Simulation summary

Compound; Symmetry; System; Method; Remark; net magnetic moment μ [μ_B/atom]
monoclinic CoC₄N₂H₈O₄; C2/m, #12; two-dimensional (2D) nanosheet, layer count 2; r2SCAN+rVV10; -; 0.16
LaCoRhPt3; Imma; -; HSE12s; not the ground state; 0.51
FeZn; P4/mmm; -; PBEsol; -; 1.12
(1 0 0)-oriented tetragonal Cs₂OsCl₅Br surface; I4mm, #107; 7.3-Å-thick slab; HSE06; -; 0.22
(101̄1)-oriented rhombohedral RuCo₆ surface; R3̄, #148; 4.1-Å-thick slab; GAM; -; 1.88
(112̄0)-oriented rhombohedral Mn₂AuN surface; R3̄m, #166; 8.6-Å-thick slab; HSE06; -; 1.85
monoclinic ordered Zr₀.₅Ti₀.₅I₂.₅Br₀.₅; Cm, #8; -; HSE12s; doubtful: the k-mesh, or the interpolation on it, may be too coarse; 0.25
(1 0 0)-oriented monoclinic FePd₆Zn₅ surface; C2/m, #12; 6.5-Å-thick slab; HSE06; -; 0.33
CaMn4Ge6; I-42m; (001) surface, 13.1 Å film; PBEsol; -; 0.66
(1 1 0)-oriented tetragonal FeNiZn₂ surface; P4/mmm, #123; 3.7-Å-thick slab; HSE06; -; 0.69
(0 1 0)-oriented double perovskite Ca₂CoTeO₆ surface; -; 5.6-Å-thick slab; rMS-RPBEl; -; 0.30
hexagonal Sr₂AgPdNi₈; P6̄m2, #187; -; WC; doubtful; 0.33